{"compound": "KCdZnF6 (potassium cadmium zinc fluoride)", "space_group": "P312", "method": "DFT (r2SCAN)", "cell volume per atom [Å³/atom]": 16.6}
{"compound": "Cs2Ag2USe4 (cesium silver uranium selenide)", "space_group": "C2/m", "method": "r2SCAN+rVV10", "⟨q_Bader⟩(Cs) [e]": 0.78, "⟨q_Bader⟩(Ag) [e]": 0.23, "⟨q_Bader⟩(U) [e]": 1.97, "⟨q_Bader⟩(Se) [e]": -0.99}
{"compound": "C4H2CoN2O5S", "space_group": "P21", "method": "r2SCAN+rVV10", "calculated minimum direct band gap [eV]": 1.63}
{"compound": "double perovskite barium nickel tungstate", "method": "r2SCAN+U", "magnitude of the Ni spin magnetic moment with spin-orbit coupling [Bohr magnetons]": 1.73}
{"compound": "La2Fe2Ge2C", "space_group": "C2/m", "method": "DFT (r2SCAN)", "largest sphere-integrated spin magnetic moment [Bohr magnetons]": 2.06}
{"compound": "ZnP2S6", "space_group": "C2/c", "method": "DFT (r2SCAN)", "r2SCAN gap without SOC [eV]": 2.33}
{"compound": "Y-Ru-Pd compound Y6Ru5Pd", "space_group": "Immm", "method": "DFT (r2SCAN)", "⟨q_Bader⟩(Y) [e]": 1.53, "⟨q_Bader⟩(Ru) [e]": -1.55, "⟨q_Bader⟩(Pd) [e]": -1.39}
{"compound": "Ho3Pt2Ga9", "space_group": "Immm", "method": "DFT (r2SCAN)", "density of states at the Fermi energy including spin-orbit interaction [per eV per atom]": 0.27}
{"compound": "CsIn3O5 (cesium indium oxide)", "space_group": "Pnma", "method": "hybrid DFT (HSE06)", "calculated energy band gap [eV]": 3.07}
{"compound": "RbRa2AtO6", "space_group": "R-3", "method": "r2SCAN + spin-orbit coupling", "valence-band spin splitting Δ_v [meV]": 0.00, "spin-splitting coefficient α_VB [eV Å]": 0.00, "spin splitting of the conduction band [meV]": 0.00, "conduction-band spin-splitting coefficient α [eV Å]": 0.00}
{"compound": "CuF2", "space_group": "Pbcn", "method": "hybrid DFT (HSE06)", "calculated energy band gap [eV]": 4.85}
{"compound": "Ca-Rh-Zn-Sn compound Ca2Rh4ZnSn3", "space_group": "P-4m2", "method": "DFT (r2SCAN)", "⟨q_Bader⟩(Ca) [e]": 1.45, "⟨q_Bader⟩(Rh) [e]": -0.97, "⟨q_Bader⟩(Zn) [e]": 0.21, "⟨q_Bader⟩(Sn) [e]": 0.25}
{"compound": "La-Ag-Al compound LaAg4Al2", "space_group": "I4/mmm", "method": "DFT (r2SCAN)", "smallest aluminum–aluminum separation d_min [Å]": 2.73, "smallest silver–silver separation d_min [Å]": 2.76, "La–Ag nearest-neighbor distance [Å]": 3.02}
{"compound": "Rb2FeI4", "space_group": "P21", "method": "r2SCAN+U+rVV10", "dE_g/dP [meV/GPa]": -110, "calculated volume deformation potential of the band gap a_V [eV]": 1.12, "calculated V(∂E_g^dir/∂V) [eV]": 0.98, "d ln M/d ln V": 0.01, "hydrostatic bulk modulus [GPa]": 10.2}
{"compound": "Nb-Pd-Cu compound NbPd5Cu2", "space_group": "I4/mmm", "method": "DFT (r2SCAN)", "hyperbolic bandwidth [eV]": 0.00, "⟨ε_2^inter⟩ (800–2500 nm)": 42}
{"compound": "Hf-Mn-Co compound Hf2MnCo", "space_group": "P4/mmm", "method": "DFT (r2SCAN)", "net magnetic moment μ [μB/atom]": 0.00}